Calculated properties

[r2SCAN+U] magnesium ferrite (space group P4_122): total magnetic moment per atom = 0.00 Bohr magnetons per atom; vs experiment: MgFe2O4 (spinel, Fd-3m): saturation moment per atom = 0.157 μB (0 K)
[r2SCAN+rVV10] Ti3InN (space group Pm-3m): total magnetic moment per atom = 0.00 Bohr magnetons per atom
[r2SCAN] MoMnAs2 (space group Pmn2_1): total magnetic moment per atom = 0.77 Bohr magnetons per atom
[r2SCAN] CdI2-type hafnium(IV) telluride: total magnetic moment per atom = 0.00 Bohr magnetons per atom